Calculated properties

formula; method; remark; φ_Bp [eV]
InTc/amorphous Al2O3 gate stack; r2SCAN with HSE06 band edges; "a learned potential made the glass; doubtful"; 4.27
Pnma ZrGe(110) contact on P4/nmm Bi2OS2(001); r2SCAN+rVV10 with HSE06 band edges; this method failed a lab check: a barrier's change between two metals on one substrate; 1.51